Ca2BiBr (R-3m) | DFT-r2SCAN | E_form -1.53 eV per atom